a collision-limit estimate on ωB97M-V//PBE0-D3(BJ) run on gas-phase reaction [Mo(OMe)5]2 → 2 Mo(OMe)5 (remark: not checked against measurements; spin-contaminated; a ground state's spin is unsure) finished: upper-limit estimate of log10(k∞ / s⁻¹) at T = 200 °C = 7.1, upper-limit estimate of log10(k∞ / s⁻¹) at T = 300 °C = 9.7, upper-limit estimate of log10(k∞ / s⁻¹) at T = 400 °C = 11.5
binary-encounter-Bethe (BEB) theory on Hartree-Fock orbitals with an ωB97M-V threshold run on gaseous IrF3Cl, name: chlorotrifluoroiridium (remark: not checked against measurements; Hartree-Fock's electronic state may differ from DFT's) finished: total electron-impact ionization cross section at 200 eV = 8.30 Å², total electron-impact ionization cross section at 500 eV = 5.36 Å², total electron-impact ionization cross section at 1000 eV = 3.38 Å²
r2SCAN with a full core hole run on a-InGaZnO4 obtained at a quenching rate of 3 K ps⁻¹, O atom (neighbours Zn at 1.98 Å (which has 4 O), In at 2.03 Å (4 O), In at 2.13 Å (6 O); 2.42 Å from the defect) at an O vacancy (charge +2; the missing O was bonded to 1 In, 1 Ga and 2 Zn; nearest metals Zn at 2.1 Å, Zn at 2.3 Å, In at 2.5 Å, Zn at 3.0 Å and Ga at 3.1 Å), 1 eV broadening, energy scale calibrated to ZnO's measured peak (remark: not checked against measurements; a learned potential made the glass; includes a lasting rearrangement of the glass) finished: maximum cross-section σ_max of the 1st of 2 O K-edge absorption peaks = 1.02 Mb, σ_peak (O K-edge, 2nd of 2 peaks) = 0.53 Mb
r2SCAN+rVV10 run on amorphous Si3N4 with 4.3 NH2 and 4.3 NH per 100 Å² of surface, reaction N-H* + SiMe2(tBu)(NMe2) → N-SiMe2(tBu)* + HNMe2 (SiMe2(tBu)(NMe2) = (tert-butyl)(dimethylamino)dimethylsilane), 1.16 nm² cell (remark: not checked against measurements; its edge-sharing tetrahedra may be unusually reactive; one patch of a glass that a learned potential made; the slab has a lower form) finished: reaction energy from the separated reactants to the adsorbed products = -0.93 eV, overall energy change of reaction from isolated reactants to isolated products = -0.58 eV, energy of desorption of the volatile product = 0.35 eV
ωB97X-D3(BJ) run on gaseous Rh(Me-amd)(C2H4), name: (N,N'-dimethylacetamidinato)(ethylene)rhodium finished: ZPE correction = 5.066 eV
rev-vdW-DF2 run on reaction Al(EtCp)Cl* → Al(EtCp)* + Cl* on Al-terminated RuAl(100) (remark: this method missed its lab check; the top lies below the separated reactants or products) finished: activation energy from the adsorbed reactant = 0.32 eV
rev-vdW-DF2 run on atomic O on the stepped Ir(211) surface, the most weakly bound atom of an adsorbed layer of 9.6 O atoms/nm² (7 per cell), with the others left on the surface, most stable site finished: magnitude of the largest host-atom displacement from all O in the simulation cell = 0.21 angstrom, total strain energy of the substrate in the simulation cell, arising from all its O atoms = 0.88 eV
ωB97M-V//ωB97X-D3(BJ) run on gaseous GaF3(OMe2), name: (dimethyl ether)trifluorogallium finished: Ga 4s component of the MO hosting the attached electron after dissociation of the anion = 45 %, Ga 4p component of the MO hosting the attached electron after dissociation of the anion = 25 %, F 2p component of the MO hosting the attached electron after dissociation of the anion = 23 %, portion of the attached electron's MO in the fragmented anion not spanned by the occupied free-atom shells = 6 %, RMS orbital radius r_rms of the additional electron in the fragmented negative ion = 1.7 angstrom
ωB97X-D3(BJ) run on gaseous GaMe2(PH3), name: dimethyl(phosphine)gallium finished: q_Hirshfeld(Ga) = 0.19 e, net Hirshfeld charge of each methyl (CH3) ligand = -0.19 e, q_Hirshfeld(PH3) = 0.19 e, Hirshfeld spin population ρ_spin(Ga) = 0.65, Hirshfeld spin population per CH3 ligand = 0.08, Hirshfeld spin population (Nα − Nβ) of the phosphine moiety = 0.18
HSE06 on r2SCAN geometries run on amorphous multicomponent oxide with In, Ga and Zn cations in a mole ratio of 2:1:1, O atom (bonded to 3 In and 1 Ga at 1.87 to 2.53 Å), defect-free, quenched sample 2 (remark: such values missed their lab check; a learned potential made the glass) finished: ¹⁷O QCC (C_Q) = 2.64 MHz
DFT (r2SCAN) run on amorphous multicomponent oxide with In, Ga and Zn cations in a mole ratio of 1:3:6, O atom (of a hydroxyl; neighbours Zn at 2.02 Å (which has 5 O), Zn at 2.08 Å (4 O), In at 2.41 Å (3 O); H at 0.976 Å; 0.98 Å from the defect) at interstitial H (charge -1; as a hydroxyl; nearest metals Zn at 2.4 Å, Zn at 2.4 Å, In at 2.6 Å, Zn at 2.7 Å and Zn at 2.7 Å) (remark: not checked against measurements; a learned potential made the glass; metals trap two of the electrons, and in HSE06 such forms are almost never as stable as charge +1; without the cell's charged background, about 0.2 eV higher per unit of positive charge; with the core hole its sign may differ) finished: O 1s XPS binding energy shift (initial-state approximation) referenced to the mean of all O sites in the defect-free film = 0.69 eV, O 1s binding energy shift in the initial-state approximation, relative to the same atom without the defect = 0.45 eV
r2SCAN+rVV10 run on OH-terminated amorphous SiO2 (4.1 OH nm⁻²), reaction O-[C3H9Si]* + MoF6 → O-MoF5* + [C3H9Si]F at a full inhibitor layer of (dimethylamino)trimethylsilane (bound by SiMe3(NMe2) + H* → SiC3H9* + C2H7N; 2.8 per nm²), less one molecule per cell,, 1.45 nm² cell (remark: an unconfirmed saddle; one patch of a glass that a learned potential made; the slab has a lower form) finished: reacting Si–F bond distance at the saddle point = 1.98 angstrom, reacting Mo–O bond distance at the saddle point = 2.15 angstrom, reacting Si–O bond distance at the saddle point = 2.04 angstrom, reacting Mo–F bond distance at the saddle point = 2.00 angstrom
ωB97M-V/SMD//B3LYP-D4 run on Si–Ge hydrolysis (cluster: SiH2F-GeH3, model for: SiGe, reagent and solvent: water), 3 further explicit waters, in pure water, associative path (remark: this method missed its lab check) finished: Gibbs free energy of association of the separated reactants into the reactant complex at 25 °C = 19.7 kJ/mol, Gibbs free energy of the first intermediate (adduct) relative to the separated reactants at 25 °C = 68.2 kJ/mol, G_rel(TS2) at 25 °C (Si–Ge bond rupture, isolated reactants = 0) = 70.1 kJ/mol, ΔG(IM2) relative to isolated reactants (bond cleaved, new group on central atom, T = 25 °C) = 57.0 kJ/mol, ΔG(TS3, 2 H transfers) vs. separated reactants at 25 °C = 58.4 kJ/mol, product-complex free energy at 25 °C, referenced to the free reactants = -78.8 kJ/mol
ωB97M-V//ωB97X-D3(BJ) run on the gas-phase dissociation Re(OMe)⁺ → Re + OCH3⁺ (rearranged) (remark: not checked against measurements) finished: energy of dissociation at 0 K = 2.48 eV
r2SCAN+rVV10 run on antipolar orthorhombic (Pbca) HfO2 with Lu on 6.25% of the cation sites and compensating vacancies on 1.56% of the O sites, stress-free, one quasi-random Hf30Lu2O63 cell (remark: not checked against measurements) finished: total energy relative to the ferroelectric orthorhombic phase (Pca21) = -15.3 meV per formula unit
rev-vdW-DF2 run on surface decomposition of NbI2* to NbI* + I* on the Si termination of NbSi2(10-12) (remark: this method missed its lab check; the surface itself rearranges) finished: activation energy from the adsorbed reactant = 0.41 eV